r2SCAN+rVV10 gives the band of the symmetric C-H stretch of CH3 bonded to Si (the lower in wavenumber of 2 such; one mode per cell) at the reacting site after the step SiMe3(NMe2) → SiMe3* + NMe2* on clean GaN(10-10) (1.0 nm² cell) (remark: the product may have lower forms) a mean bond distance of the stretching bonds of 1.100 angstrom and a Cartesian spring constant between the bonded atoms along the internuclear axis of 28.5 eV/Å².
PBEsol predicts that the band of the Al-O stretch of O bonded to three Al and Hf (mixed with the motion of the slab's own bonds; antisymmetric Al-O stretch of O bonded to two Al and Hf; one mode per cell) at the reacting site before the step HfCl3* → HfCl2* + Cl* (earlier: HfCl4 dissociates at its bond to Cl) on bare α-Al2O3(0001) slab (1.4 nm² cell) (remark: other bonds also changed, which the equation doesn't show) has a mean bond distance of the stretching bonds of 1.852 angstrom.
rev-vdW-DF2 predicts that the band of the C-C stretch of CH3 bonded to C (mixed with the rock of CH3 bonded to C; the 2nd highest in wavenumber of 3 such; one mode per cell) at the reacting site after the step Si-H* + Mo(NtBu)2(NMe2)2 → Si-Mo(NtBu)2(NMe2)* + HNMe2 on Si(100)-(2×1)-H phase with all dimers doubly occupied as H–Si–Si–H (1.2 nm² cell) (remark: the product may have lower forms) has a mean bond distance of the stretching bonds of 1.539 angstrom.
PBEsol gives the band of the symmetric Si-Cl stretch of Cl bonded to Si (the higher in wavenumber of 2 such; one mode per cell) at the reacting site after the step O-H* + Si2Cl6 → O-Si(SiCl3)Cl2* + HCl (SiCl3 = trichlorosilyl) on amorphous SiO2 with 4.1 OH/nm² (1.5 nm² cell) (remark: one small patch, and a learned potential made the glass; the product may have lower forms) a mean bond distance of the stretching bonds of 2.045 angstrom.
r2SCAN+rVV10 predicts that the band of the Hf-N stretch of NH bonded to three Hf (mixed with the antisymmetric Hf-O stretch of O bonded to three Hf; skeletal bend at Hf bonded to N and five O; the lower in wavenumber of 2 such; one mode per cell) at the reacting site after the step N-H* + HfCl4 → N-HfCl3* + HCl on aminated monoclinic HfO2(001), with 3.8 bridging NH2 and 3.8 bridging OH per nm² (1.1 nm² cell) (remark: the product may have lower forms) has a mean bond distance of the stretching bonds of 2.067 angstrom and a Cartesian spring constant between the bonded atoms along the internuclear axis of 11.6 eV/Å².
r2SCAN+rVV10 predicts that the band of the O-H stretch of weakly hydrogen-bonded OH bonded to Ga and In (one mode per cell) at the reacting site after the step O-H* + Si2Cl6 → O-Si(SiCl3)Cl2* + HCl (SiCl3 = trichlorosilyl) on amorphous InGaZnO4 with 6.9 OH/nm² (1.2 nm² cell) (remark: one small patch, and a learned potential made the glass; the product may have lower forms) has a mean bond distance of the stretching bonds of 0.967 angstrom, a Cartesian spring constant between the bonded atoms along the internuclear axis of 47.2 eV/Å² and a HB length (H...Cl) of 2.52 angstrom.
PBEsol gives the band of the symmetric N-C stretch of CH3 bonded to N (one mode per cell) at the reacting site before the step NMe2* → MeN=CH2* + H* (earlier: NMe2 is adsorbed alone) on pristine Ru(0001) slab (1.0 nm² cell) a mean bond distance of the stretching bonds of 1.458 angstrom.
rev-vdW-DF2 predicts that the band of the In-N stretch of N bonded to two C and In (mixed with the skeletal bend at N bonded to two C and In; one mode per cell) at the reacting site after the step SiMe3(NMe2) → SiMe3* + NMe2* on clean InAs(110) (1.6 nm² cell) (remark: the product may have lower forms) has a mean bond distance of the stretching bonds of 2.106 angstrom.
rev-vdW-DF2 predicts that the band of the C-C stretch of CH bonded to two C and Cu (mixed with the C-C stretch of CH bonded to two C; the lower in wavenumber of 2 such; one mode per cell) at the reacting site after the step RuCp2 → Ru(C5H5)* + C5H5* on bare Cu(111) (0.9 nm² cell) (remark: the product may have lower forms) has a mean bond distance of the stretching bonds of 1.433 angstrom.
PBEsol gives the band of the antisymmetric C-H stretch of CH2 bonded to C and Zn (mixed with the antisymmetric C-H stretch of CH3 bonded to C; one mode per cell) at the reacting site after the step ZnEt2 → ZnEt* + Et* on pristine Mo(110) slab (1.1 nm² cell) (remark: the product may have lower forms) a mean bond distance of the stretching bonds of 1.106 angstrom.
r2SCAN+rVV10 predicts that the band of the Ge-O stretch of OH bonded to Ge (4 modes per cell) at the reacting site before the step O-H* + SiMe3(NMe2) → O-SiMe3* + HNMe2 on Ge(100)-(2×1), with one OH and one H on each dimer, and every OH on the same side of the row (1.3 nm² cell) has a mean bond distance of the stretching bonds of 1.808 angstrom and a Cartesian spring constant between the bonded atoms along the internuclear axis of 18.8 eV/Å².
r2SCAN+rVV10 predicts that the band of the N-H stretch of NH bonded to two Si (one mode per cell) at the reacting site after the step N-H* + HfCl4 → N-HfCl3* + HCl on β-Si3N4(0001) with 6.0 NH2 and 6.0 NH per nm² (1.5 nm² cell) (remark: the product may have lower forms) has a mean bond distance of the stretching bonds of 1.013 angstrom and a Cartesian spring constant between the bonded atoms along the internuclear axis of 41.1 eV/Å².